First-principles data

formula, space group, theory, calculated E_gap [eV]
Zr2TaSe4STe, Cm, HSE06+D3(BJ), 0.00